a Si dangling bond (backed by three N) with added O near the interface of Si3N4 on the polar faces of GaN, 1.0 Å into the amorphous Si3N4 from interface 2, the N face, (000-1), of GaN against Si3N4 / DFT-HSE06 (remark: one site in one model; the passivant also bonds to other atoms; this method missed its lab check) / Fermi-contact term A_iso for N-14, atom of highest spin density, q = 0: 33.1 MHz
zinc-blende gallium phosphide (F-43m), Ba_{Ga} center / DFT-HSE06 / d_min(Ba–P), q = +1: 2.85 angstrom / Ba off-site displacement, q = +1: 1.14 angstrom / d_min(Ba–P), q = 0: 2.81 angstrom / Ba off-site displacement, q = 0: 1.02 angstrom / d_min(Ba–P), q = -1: 2.87 angstrom / Ba off-site displacement, q = -1: 0.96 angstrom
gaseous MnCp(CO)2(N2), name: dicarbonyl(cyclopentadienyl)(dinitrogen)manganese / ωB97M-V//ωB97X-D3(BJ) / Mn 3d character of the orbital vacated on vertical ionization: 74 % / C 2p character of the orbital vacated on vertical ionization: 12 % / N 2p character of the orbital vacated on vertical ionization: 7 % / O 2p character of the orbital vacated on vertical ionization: 5 % / root-mean-square radius of the orbital emptied on vertical ionisation: 1.5 angstrom
bare 4H-SiC(11-20), surface Si atom (bonded to 3 C, and to Cl of the adsorbate; 0.2 Å below the adsorbate-free surface's top heavy atom; one of 2 alike) beside reacted SiCl4 (split into Cl3Si (on C and Si) and Cl (on Si)), coverage 0.93 per nm² / r²SCAN+rVV10 (remark: other products may be lower) / minimum bond distance r_min(Si–C): 1.75 angstrom / maximum Si–C bond length: 1.87 angstrom / surface–adsorbate Si–Cl bond length: 2.31 angstrom
In2O3 in the amorphous phase, hydroxyl's H at interstitial H (charge +1) / DFT-r2SCAN (remark: such values missed their lab check, which had only other elements; a learned potential made the glass; some sites aren't minima in HSE06; some sites include a lasting rearrangement of the glass) / avg. absolute ²H QCC (C_Q, 29 sites): 0.237 MHz / min abs(C_Q) for ²H over 29 sites: 0.108 MHz / ²H quadrupole coupling e²qQ/h (C_Q), largest magnitude among 29 sites: 0.298 MHz / 1σ width of the distribution of ²H quadrupolar coupling (C_Q) magnitudes over 29 sites: 0.046 MHz / mean magnitude of the nuclear quadrupole coupling constant C_Q of ²H over the 6 sites whose O is bonded to 2 In: 0.233 MHz / mean magnitude of the nuclear quadrupole coupling constant C_Q of ²H over the 22 sites whose O is bonded to 3 In: 0.237 MHz
elementary step NiCl2(ads) → NiCl(ads) + Cl(ads) on N(CH3)2-precovered (3.8 nm⁻²) δ-Ni2Si(100) with Ni termination, indexed in the b < a < c setting, periodic surface cell of 1.05 square nanometres / rev-vdW-DF2 (remark: this method puts whole depositions too far uphill; the surface itself rearranges; the layer rearranges into a higher form than its reference, and a lower one may exist) / ΔE_rxn (species adsorbed separately): -0.42 eV
gaseous OsOCl, name: chlorooxoosmium / binary-encounter-Bethe (BEB) theory on G0W0 levels//ωB97X-D3(BJ) (remark: not checked against measurements) / total electron-impact ionization cross section at 70 eV: 10.7 Å² / total electron-impact ionization cross section at 100 eV: 10.5 Å² / total electron-impact ionization cross section at 200 eV: 8.45 Å² / total electron-impact ionization cross section at 500 eV: 5.03 Å² / total electron-impact ionization cross section at 1000 eV: 3.07 Å²
2H-molybdenum diselenide (P6_3/mmc), Er_{Mo} center / DD-RSH-CAM (remark: a charge may not be stable; this method missed its lab check; 4f levels left out) / (3-/2-) CTL above the VBM: 1.31 eV / (3-/2-) CTL below the CBM: 0.08 eV
amorphous In-Ga-Zn-O (In:Ga:Zn = 5:1:6), In atom (bonded to 5 O at 2.06 to 2.65 Å), pristine structure from quench run 5 / LAK on r²SCAN geometries (remark: such values missed their lab check, which had only other elements; a learned potential made the glass) / ¹¹⁵In quadrupole coupling C_Q (eQV_zz/h): 287 MHz
GaAlSb2 (P-4m2), Cr on Ga's site, an ordered alloy / DFT-HSE06 (remark: a charge may not be stable; this method missed its lab check) / lowest charge state that is stable: -2 e
Br2 oxidation of the Ge–Ge linkage of Ge(GeH3)(OH)2-GeH3 (a molecular model of germanium) in water, oxidation in a single elementary step, 1 molar etchant, 3 more waters included explicitly / r²SCAN-D4/SMD//B3LYP-D4 (remark: this method missed its lab check; the change with temperature is unreliable; ωB97M-V's barriers for Ge and SiGe are far above those from measured etch rates) / log10 of the Eyring rate constant per bond (s⁻¹) at 80 °C and 1 M etchant: 4.9
Ga2O3 in the amorphous phase, Ga atom (bonded to 5 O; 3.31 Å from the defect) at an O vacancy (charge +2; the missing O was bonded to 3 Ga; nearest metals Ga at 1.4 Å, Ga at 2.0 Å, Ga at 2.3 Å, Ga at 2.7 Å and Ga at 3.3 Å) / LAK on r²SCAN geometries (remark: such values missed their lab check; a learned potential made the glass) / ⁷¹Ga quadrupole coupling C_Q (eQV_zz/h): -18.4 MHz
amorphous In-Ga-Zn-O (In:Ga:Zn = 3:1:1), H atom (neighbours In at 1.97 Å (which has 5 O), In at 2.05 Å (5 O); nearest O at 2.55 and 2.66 Å) at an O vacancy holding one H (charge +1; as H on metal; the missing O was bonded to 3 In; nearest metals In at 2.0 Å, In at 2.1 Å, In at 2.3 Å, Zn at 2.8 Å and Ga at 3.3 Å) / LAK on r²SCAN geometries (remark: such values missed their lab check, which had only other elements; a learned potential made the glass; includes a lasting rearrangement of the glass) / nuclear quadrupole coupling constant C_Q of ²H: 0.050 MHz / quadrupole asymmetry parameter η: 0.05
diffusion of Sn along the coincidence interface between Rh(111) and Ti-terminated TiN(111), 16:13 supercell match, relative rotation 13.9°, with the strain (-0.4% and -0.4%) applied to TiN / RPBE (remark: the same calculation in r2SCAN missed its lab check; an idealized interface; metastable, as the host can rebuild around the defect) / energy of the Sn_Rh–v_Rh pair above the most favourable Sn configuration there: 1.13 eV
O-vacancy defect near the interface of an amorphous ZrO2 film on amorphous Al2O3, a-Al2O3 side, 1.9 Å from interface 1, site with 3 Al nearest neighbors / HISS (remark: one site in one model; shallow levels aren't counted; includes a wider rearrangement of the stack; a lower structure may be missing) / most stable defect charge state with the Fermi energy at the amorphous ZrO2 valence-band edge: 2 e / thermodynamically stable charge state for EF at the a-ZrO2 CBM: 0.00 e
clean TiN(100) surface, ordered monolayer of the phosphonic acid C7H9O3P (R-PO(OH)2 → RPO3H* + ½ H2, R = benzyl), surface density 3.74 molecules per nm², 1 in each cell / rev-vdW-DF2 (remark: this kind of calculation missed its lab check; such tilts were far too large) / chain tilt θt away from the perpendicular to the surface: 51 degrees
baddeleyite (zirconia), Se_{O} center, O sublattice position coordinated by 3 Zr atoms, mean separation 2.09 Å, total spin magnetization 1 μB (charge state +3), 0 μB (charge state +2) / DFT-HSE06 (remark: it has rearranged away from the named sites; one charge is never the lowest (negative U); the host also self-traps holes; such energies were too low in their lab check) / Eem for hole capture at q = +2 (vertical, if radiative): 0.43 eV / vertical photoionisation energy for hole release from charge state +3: 2.41 eV
gas-phase ligand exchange InF3 + Si(CH3)3(N(CH3)2) → In(N(CH3)2)F2 + SiF(CH3)3 / PW6B95-D3(BJ)//ωB97X-D3(BJ) (remark: not checked against measurements) / singlet TS enthalpy relative to isolated reactants (T = 298 K): -64.6 kJ/mol
the reaction CNH* → CN* + H* on Si/Ti-terminated Ti5Si3(0001) / r²SCAN+rVV10//rev-vdW-DF2 (remark: not checked against measurements; run without spin, with rev-vdW-DF2's change with spin added; the program warned about an electronic state; an adsorbed atom has sunk below the surface) / ΔE_rxn (species adsorbed separately): -1.03 eV
elementary step MoF6* → MoF5* + F* on the Si termination of tetragonal MoSi2(112) at 19.4 nm⁻² Mo precoverage, periodic surface cell of 1.24 square nanometres / r²SCAN+rVV10//rev-vdW-DF2 (remark: the same calculation in rev-vdW-DF2 missed its lab check on clean surfaces' barriers; further bonds break past the saddle) / Ea,app (from the gas-phase reactant): -6.30 eV
tetragonal SrTiO3 (I4/mcm), Co on Ti's site, net spin 2 μB at charge +1 and 1 μB at charge 0 / DFT-HSE06 (remark: the same atoms are lower as another defect; the spin is unsure; depends on the cell's size; may include a distortion of the host itself; such energies were too low in their lab check) / vertical transition energy for radiative electron capture, initial charge state +1: 2.06 eV / vertical photoionisation energy for hole release from charge state +1: 1.30 eV
monoclinic hafnium oxide (P2_1/c), Si_{Hf}–Sn_{Hf}, lowest-energy configuration for each charge state / DFT-HSE06 (remark: the supercell may bias an open shell's anisotropy; not checked against measurements) / lowest eigenvalue of the elastic dipole tensor in charge state +1, with the Fermi level at the VBM (positive for lattice expansion): -7.4 eV / middle eigenvalue of the elastic dipole tensor, charge state +1, EF at the valence band maximum (positive for lattice expansion): 6.9 eV / highest principal component of the elastic dipole tensor, P_max (charge state +1, Fermi level at the valence band maximum, positive for expansion of the host): 13.1 eV
non-crystalline Ga-Zn oxide of metal composition Ga:Zn = 1:5, Zn atom (bonded to 4 O at 1.97 to 2.02 Å), pristine structure from quench run 7 / LAK on r²SCAN geometries (remark: such values missed their lab check; a learned potential made the glass) / QCC C_Q for Zn-67: 19.8 MHz
decomposition of adsorbed SiH2I2 to adsorbed SiH2I and adsorbed I on silicon-terminated tetragonal WSi2(112) with 5.6 preadsorbed iodine atoms per square nanometer, periodic surface cell of 1.24 square nanometres / harmonic transition-state theory on optB88-vdW//rev-vdW-DF2 (remark: the same calculation in rev-vdW-DF2 missed its lab check on clean surfaces' barriers; the surface itself rearranges; the layer has a lower arrangement that the search missed; the layer rearranges into a higher form than its reference, and a lower one may exist; may include a further rebuilding of the surface) / log10 of the forward rate constant in s⁻¹ at 200 °C: -8.2 / log10 of the forward rate constant in s⁻¹ at 300 °C: -4.6 / log10 of the forward rate constant in s⁻¹ at 400 °C: -2.1
hydroxylated wurtzite-phase ZnO(10-10) carrying 3.0 terminal and 3.0 bridging OH with 3.0 co-adsorbed H2O per nm², Cl atom (bonded to Zn of the surface; accepting 2 H bonds from O) of reacted SiMe3Cl (split into C3H10OSi (with OH from the slab, with no bond to the surface) and Cl (on Zn)), coverage = 0.75/nm2 / r²SCAN ΔSCF on r²SCAN+rVV10 geometries (remark: not checked against measurements; other products may be lower) / Cl 2p3/2 core-electron binding energy (CEBE) shift referenced to Cl attached to Si in an isolated Si(CH3)3Cl molecule: -1.91 eV / initial-state part of the Cl 2p3/2 shift (relative to Cl bonded to Si in gaseous SiMe3Cl): -0.43 eV / final-state (screening) part of the Cl 2p3/2 shift (relative to Cl bonded to Si in gaseous SiMe3Cl): -1.48 eV
the gas-phase protolysis SiH2I2 + (CH3)2NNH2 → SiH2INHN(CH3)2 + HI / CCSD(T)//ωB97X-D3(BJ) (remark: the same calculation in ωB97M-V missed its lab check on activation energies; the saddle lies below the separated products; its basis overbinds saddles with such heavy atoms, so the barrier is probably too low) / singlet TS enthalpy relative to isolated reactants (T = 298 K): 5.7 kJ/mol
clean Ir(111), C atom (in C14H17Ru; bonded to C and Ru, and to 3 Ir of the surface) of reacted Ru(EtCp)2 (split into C14H17Ru (on Ir) and H (on Ir)), coverage = 0.98/nm2 / PBEsol ΔSCF on r²SCAN+rVV10 geometries (remark: not checked against measurements; other products may be lower) / core-level C 1s binding-energy shift (relative to C bonded to H, 2 C and Ru in gaseous Ru(EtCp)2, the higher in binding energy of 2 such, after adding the adsorbate-free surface's work function): 0.09 eV
amorphous In-Ga-Zn-O (In:Ga:Zn = 4:1:1), O atom (bonded to 3 In and 1 Ga; 3.34 Å from the defect) at interstitial H (charge -1; as a hydroxyl; nearest metals In at 2.6 Å, In at 2.7 Å, In at 2.7 Å, In at 3.0 Å and In at 3.1 Å) / DFT-r2SCAN (remark: such values missed their lab check; a learned potential made the glass; it may ionize in a larger cell; metals trap two of the electrons, and in HSE06 such forms are almost never as stable as charge +1) / C_Q(¹⁷O): 2.46 MHz / quadrupole asymmetry parameter η: 0.62
a rearranged form of bare C54-TiSi2(001), after adsorbing 15.3 N per nm², 1.57 nm² cell / r²SCAN+rVV10 (remark: a rebuilt layer, which a real surface needn't reach) / mean q_Bader(Ti) before modification, lifted surface Ti bonded to 4 added N atoms: 1.28 e / mean q_Bader(Ti) after modification, lifted surface Ti bonded to 4 added N atoms: 1.90 e / average length on the unmodified surface of the back bonds to Si that stay intact, for surface Ti later lifted and bonded to 4 added N: 2.594 angstrom / average post-modification Ti–Si bond distance over the unbroken backbonds of lifted surface Ti coordinated to 4 added N: 2.658 angstrom
the gas-phase dissociative ionization e⁻ + Sc(SMe)3 → Sc(SMe)2⁺ + SMe + 2 e⁻ / B2GP-PLYP-D3(BJ)//ωB97X-D3(BJ) (remark: not checked against measurements) / thermodynamic energy threshold E_thr at 0 K: 9.86 eV
cubic Ir3 Ta1 (Pm-3m), cleavage along the (100) plane, L12, cleavage-plane spacing 1.95 Å, Ir+Ta-terminated on one side and Ir-terminated on the other / r²SCAN+rVV10 on r²SCAN geometries (remark: not checked against measurements) / relaxed work of separation W_sep in the 1×1 surface cell (both surfaces combined): 7.95 J m-2 / ideal work of separation W_sep to create two unrelaxed surfaces: 8.27 J m-2 / ideal cleavage strength (rigid separation, estimated at the opening where the r2SCAN stress peaks): 52.8 GPa
α-cristobalite SiO2(101) with 4.9 single silanols per nm², reaction O-SiH2(NEt2)* + H2O2 → O-SiH2(OOH)* + HNEt2 (co-reactant's ligand exchange; following O-H* + SiH2(NEt2)2 → O-SiH2(NEt2)* + HNEt2; the grafted Si is bonded to one O of the surface), 1.63 nm² cell / rev-vdW-DF2//r²SCAN+rVV10 (remark: r2SCAN+rVV10 missed its lab check on barriers; other bonds change too) / ΔE‡ relative to the adsorbed reactants: 0.34 eV / E(TS) − E(separated reactants): -0.24 eV / reverse barrier from the adsorbed products: 0.80 eV / largest energy rise from any state to any later state along the reaction coordinate, including product desorption: 0.82 eV